Calculated properties

Within r2SCAN meta-GGA, Sr2EuCaMg2 (space group I4/mmm) (remark: not the ground state) is found to have a volume of 39.8 Å³/atom.